[DFT (PBE)] CsVO2Se in Cmc21: theoretical Eg (direct) = 1.64 eV
[hybrid DFT (HSE06)] monoclinic Nb3Ra2KO10 in Pm, No. 6: volume = 15.2 Å3/atom